Task: estimate the DFT (r2SCAN) result for Ti3GaO (Cmcm).
Answer: density of states within about 0.4 eV of the Fermi level 0.624 states/eV per atom